Calculated properties

Co3Cu8 (C2/m) was studied in DFT (r2SCAN), where its density of states within about 0.4 eV of the Fermi level equals 0.494 states/eV per atom, its spin polarisation near the Fermi level equals -44.44 % and its largest spin moment on one atom equals 1.856 μB.